DFT results

With B3LYP-D4/C-PCM, we obtain for the second transition state in the aqueous cleavage of the Sn-O bond of Sn(OH)3-OZn(OH)(H2O)2 (a cluster model of an oxide of In, Ga, Zn or Sn, such as IGZO or ITO) by H2O2 (keeping its O-O bond) (3 further explicit waters, etchant at 1 mol/L, a path on which the metal first binds the new group; at this point: 2 H transfers) a distance between the central Sn and the leaving O of 2.313 angstrom and a magnitude of the unstable-mode frequency of 583 cm⁻¹.

Calculations on the electron-induced heterolytic dissociation SnH3(SiH3) → SnH3⁻ + SiH3⁺ in the gas phase with ωB97M-V//ωB97X-D3(BJ) (remark: not checked against measurements) yield a thermodynamic threshold energy at 0 K of 8.97 eV.

With DFT (PBEsol), we obtain for the band of the Si-O stretch of OH bonded to Si (mixed with the bend of OH bonded to Si; motion of the slab's own bonds; 3 modes per cell) at the reacting site before the step O-H* + SiMe2(NMe2)2 → O-SiMe2(NMe2)* + HNMe2 on SiO2(101) (α-cristobalite, 4.9 single silanols/nm²) (supercell cross-section 1.6 nm²) (remark: not checked against measurements) a per-cell infrared absorption intensity for light polarized normal to the surface of 270 km/mol.

Calculations on neighbouring Sn_B + V_N pair in unsupported monolayer h-BN with r2SCAN+rVV10 (remark: depends on the cell's size; not checked against measurements) yield a pair binding energy (neutral defects, > 0 is attractive) of 5.21 eV.

Calculations on Ga on Zn's site next to interstitial O in InGaZnO4 (P2/m) (Ga and Zn ordered in rows, charge 0, spin 1/2, about C1 symmetry, nucleus: O with 2 Ga at 1.81 to 1.91 Å and 1 Zn at 2.13 Å, 2.09 Å from the atom with the most spin) with hybrid DFT (HSE06) (remark: this charge is never the stable one) yield an atomic p spin population ρp (PAW sphere) of 0.337 electrons.

Calculations on SiI4 on Si-terminated C54-TiSi2(111) with r2SCAN+rVV10//rev-vdW-DF2 (remark: the same calculation in rev-vdW-DF2 missed its lab check on binding energies) yield a free energy of adsorption with harmonic vibrational contributions at 200 °C and 10 Pa of 0.59 eV, a free energy of adsorption with harmonic vibrational contributions at 300 °C and 10 Pa of 0.85 eV and a free energy of adsorption with harmonic vibrational contributions at 400 °C and 10 Pa of 1.11 eV.

With optB88-vdW//rev-vdW-DF2, we obtain for F* on Al-terminated Al3Ti(110) (* = surface-bound atom) (remark: the same calculation in rev-vdW-DF2 missed its lab check on binding energies) a free energy of adsorption with harmonic vibrational contributions at 200 °C and 10 Pa of -4.39 eV, a free energy of adsorption with harmonic vibrational contributions at 300 °C and 10 Pa of -4.18 eV and a free energy of adsorption with harmonic vibrational contributions at 400 °C and 10 Pa of -3.97 eV.

Calculations on Si segregated at the Σ9 (114)[1-10] symmetric tilt grain boundary in fcc Rh (solute coverage of one atom per 1.23 nm²) with RPBE (remark: only its sign in r2SCAN was checked against measurements; the fracture surfaces are metastable) yield a change in Griffith work of interfacial separation per solute atom (Rice-Wang, negative if embrittling), solute kept at the site where cleavage finds it of -0.37 eV.

Calculations on the reaction RuO4 → RuO3* + O* at a full inhibitor layer of ethanethiol (bound by EtSH → C2H5S* + ½ H2; 6.3 per nm²) on Ru (0001), bare (simulation cell cross-section 1.57 nm²) with rev-vdW-DF2//r2SCAN+rVV10 (remark: not checked against measurements; the inhibitors move aside, over an unknown barrier) yield a final-state energy with products adsorbed, relative to reactants at infinite separation of -2.21 eV.

Calculations on the aqueous cleavage of the Hf-N bond of Hf(OH)3-NHHf(OH)3 (a cluster model of the oxidised surface of a nitride of Hf) by F⁻ (3 further explicit waters, etchant at 1 mol/L, a path on which the metal first binds the new group) with ωB97M-V/SMD//B3LYP-D4 (remark: this method missed its lab check; includes the metal's uptake of water; the metal may hold too few waters; forms with a further bridge, which can be much lower, were left out) yield a ΔEel(separated reactants → reactant complex) of -238.6 kJ/mol, an electronic energy change from the isolated reactants to the first TS (hafnium–fluorine bond formation and hydrogen transfer) of -205.6 kJ/mol, a reaction intermediate electronic energy (bond not yet cleaved, incoming non-water group coordinated to the metal, zero at infinitely separated reactants) of -285.5 kJ/mol, an electronic energy change from the isolated reactants to transition state 2 (Hf-N bond dissociation) of -204.8 kJ/mol and an electronic energy ΔE of the product complex referenced to the free reactants of -312.7 kJ/mol.

With HISS, we obtain for an N vacancy near the interface of h-BN on monolayer WSe2 (1.9 Å into the h-BN from interface 1, total charge +2, reaction: H in the N vacancy → the vacancy + H on a nearby anion) (remark: one path at one site in one model; not checked against measurements) a forward reaction barrier of 1.98 eV, an ETS − EFS of 1.64 eV and a reaction energy, ΔE of 0.33 eV.

With RPBE + defect scattering theory, we obtain for a germanium-for-aluminum substitution (Ge_Al) in CuAl2 (I4/mcm) (remark: not checked against measurements) a direction-averaged residual resistivity per atomic percent in the dilute limit of 1.56 μΩ cm per at.%.

Calculations on intact adsorbed AlMe3 on bare (110)-oriented molybdenum surface (coverage 0.89 × 10¹⁴ cm⁻²) with r2SCAN on r2SCAN+rVV10 geometries (remark: at best metastable, as a reacted form is lower) yield a work function of the adsorbate-covered surface of 3.97 eV.

With ωB97X-D3(BJ), we obtain for gaseous CoHCpI(CO) a μ of 5.24 D.

With HSE06 on r2SCAN geometries, we obtain for an In atom (bonded to 6 O; 2.80 Å from the defect) at interstitial H (charge +1; as a hydroxyl; nearest metals In at 2.5 Å, In at 2.7 Å, In at 2.8 Å, In at 2.8 Å and In at 2.9 Å) in amorphous In-Zn oxide (In:Zn = 5:1) (remark: such values missed their lab check, which had only other elements; a learned potential made the glass) a ¹¹⁵In quadrupolar coupling constant C_Q of 209 MHz.

Calculations on wurtzite ZnO doped with 50% Mg on the cation sites ((0001) film, -2% biaxial strain, one Zn24Mg24O48 SQS, lowest-barrier unconstrained switching path found, 48 f.u.) with HSE06 on r2SCAN+rVV10 geometries (remark: not checked against measurements) yield a polarisation switching barrier of 55.5 meV per formula unit.

With DFT (PBEsol), we obtain for YCuAs2 (P4/nmm) (r2SCAN-relaxed structure) a ρλ along the a axis at constant λ of 13.7 ×10⁻¹⁶ Ω m², a resistivity–mean free path product for transport along c, constant-λ approximation of 204 ×10⁻¹⁶ Ω m² and a ρλ (constant λ, from direction-averaged σ) of 19.9 ×10⁻¹⁶ Ω m².

Calculations on one impact of a neutral 25 eV Ar atom on F-modified Si(100) (13.5 F nm⁻² added to the bare p(2×2) buckled-dimer reconstruction) (incidence along the surface normal, impact parameter 0.72 Å with respect to F at height 1.0 Å and 1.81 Å with respect to Si at depth 0.2 Å, surface temperature 0 K, depth counted downward from the top host atom) with r2SCAN molecular dynamics (remark: one trajectory, not a mean) yield an increase in potential energy at t = 1.2 fs of -0.01 eV, an increase in potential energy at t = 7.1 fs of 0.11 eV, an increase in potential energy at t = 13.1 fs of 1.53 eV, an increase in potential energy at t = 19.6 fs of 7.65 eV, an increase in potential energy at t = 21.1 fs of 8.69 eV and an increase in potential energy at t = 30.2 fs of 5.74 eV.

With LC-ωPBE-D3(BJ)/SMD//B3LYP-D4 with no outer waters, we obtain for the aqueous conversion of [Co(NO3)(OH)(H2O)4] (octahedral, quartet, ligand bound by 1 O) to [Co(NO3)(OH)(H2O)2] (trigonal bipyramidal, quartet, ligand bound by 2 O) (balanced by liquid water; ligand, in any protonation state: nitrate) (remark: not checked against measurements) a change in standard Gibbs free energy at 25 °C of -14.5 kJ/mol.

Calculations on MgZn2-type Li2Ca (r2SCAN-relaxed structure) with LAK yield a vF (Fermi-surface average) of 7.09 ×10⁵ m/s.

Calculations on an O atom (bonded to 3 In and 1 Ga at 1.88 to 2.39 Å) in amorphous indium-gallium oxide (3:1 In:Ga) (quenched structure 2, no defects) with LAK on r2SCAN geometries (remark: such values missed their lab check; a learned potential made the glass) yield a ¹⁷O QCC (C_Q) of -2.82 MHz.

Calculations on the reaction Al(O)H(g) + e⁻ → AlH⁺(g) + O(g) + 2e⁻ with ωB97M-V//ωB97X-D3(BJ) (remark: not checked against measurements) yield a thermodynamic threshold energy at 0 K of 13.29 eV.

With r2SCAN-D4//ωB97X-D3(BJ), we obtain for the gas-phase ion-pair formation e⁻ + AlMe2F → AlMe2⁺ + F⁻ + e⁻ (remark: not checked against measurements) a thermodynamic threshold energy at 0 K of 9.76 eV.

Calculations on an ordered monolayer of the carboxylic acid C19H38O2 (R-COOH → RCOO* + ½ H2, R = octadecyl) on bare Ta(110) (5.21 molecules per nm², 2 per cell) with rev-vdW-DF2 (remark: a carboxylate has bent over, and binds through its carbon too) yield a gauche defect count of the molecular tails of 0 per cell, a mean number of surface anchoring bonds of 7.5 per molecule, an average adsorbate–substrate bond length d(O–Ta) of 2.23 angstrom and an average adsorbate–substrate bond length d(C–Ta) of 2.42 angstrom.